First-principles data

When I substituting for Te in MoCu3Te4 (space group P-43m) (1 in 16) is calculated with SG4, the DOS within ~0.4 eV of E_F is 0.669 states/eV per atom.